Simulation summary

Compound & Case & Functional & Remark & Result \\
\hline
alpha-quartz SiO2 & point defect N_O, charge +1, spin 1, about C1 symmetry, nucleus: Si with 3 O at 1.58 to 1.59 Å and 1 N at 1.80 Å, 1.8 Å from the atom with the most spin & HSE06 hybrid DFT & HSE06, which gave the structure, may spread the hole too far; the isotropic part lacks core polarization & principal ²⁹Si hyperfine value (smallest in size) 21.3 MHz; principal ²⁹Si hyperfine value (middle in size) 23.4 MHz; principal ²⁹Si hyperfine value (largest in size) 23.4 MHz \\
gaseous Zn(Me-amd)2 & name: bis(N,N'-dimethylacetamidinato)zinc & ωB97M-V//ωB97X-D3(BJ) & the ion is at best metastable & Zn 4s share of the extra electron's orbital in the rearranged anion 50 %; N 2p share of the extra electron's orbital in the rearranged anion 12 %; N 2s share of the extra electron's orbital in the rearranged anion 5 %; share of the extra electron's orbital in the rearranged anion that lies outside the free atoms' occupied shells 27 %; root-mean-square radius of the extra electron's orbital in the rearranged anion 2.1 Å \\
3-atom Ti cluster on bare β-Si3N4(0001) & lowest-energy motif found, surface reactions not excluded & r2SCAN+rVV10 & it reacts with the surface, and a lower structure may well be missing; the surface is metastable, as it has a lower form & shortest Ti-Ti distance within the cluster 2.96 Å; shortest distance to a surface N atom 1.77 Å; net Bader charge on the cluster 3.92 e; net Hirshfeld spin moment on the cluster 1.0 μB; adhesion energy against the free cluster frozen in this shape (positive if bound) 16.08 eV \\
a 2-atom Ir cluster on monolayer WSe2 & unreacted with the surface & DFT (PBEsol) & the same calculation in r2SCAN+rVV10 missed its lab check; rests on an intact structure that is metastable against reacting with the surface; its magnetic state differs between methods; the flat form isn't level & energy of the heaped or upright form less the flat-lying form -0.09 eV \\